Simulation summary

SiGeC₂ (Pmn2₁)
functional: HSE12
remark: doubtful: it includes the strain energy of another functional's geometry
E_mix (ref. SiC and GeC, both P42/mnm): 17.60 meV per atom